r²SCAN predicts that the point defect H_i in GdBO3 (gadolinium borate) in Pnma, orthorhombic has a ΔM_tot of the cell on adding one H atom of 0.01 μB.